| crystal | system | method | remark | increase in infrared intensity per cell (equivalent single line of the same height) [km/mol] |
|---|---|---|---|---|
| low-cristobalite SiO$_{2}$(101) (single-silanol coverage: 4.9 nm⁻²) | gain peak (mostly the O-H stretch of hydrogen-bonded OH bonded to Ta) in the infrared difference spectrum (after less before, reacting groups only, field normal to the surface, 20 cm-1 line width) of the step Ta-O-H* + HfCl4 → Ta-O-HfCl3* + HCl (earlier: TaCl5 binds at O-H and loses Cl as HCl, then H2O replaces the grafted group's Cl with OH, releasing HCl (four times)), 1.6 nm² cell | r2SCAN+rVV10 | not checked against measurements; the product may have lower forms | 100 |